Simulation summary

formula & symmetry & system & experiment & theory & result \\
\hline
magnesium aluminate spinel & - & under uniaxial strain of -1% in the [110] direction & unstrained MgAl2O4 (spinel, Fd-3m): static permittivity = 8.4 (single crystal, 100 Hz to 100 kHz) & r2SCAN & εs 7.9 \\
Pb2SeTe & Pmmn & - & - & r2SCAN & lattice constant a 4.417 Å; unit-cell parameter b 7.716 Å; unit cell dimension c 7.651 Å; ρ 7.908 g cm⁻³; mean distance to the closest neighbouring atom 3.122 Å \\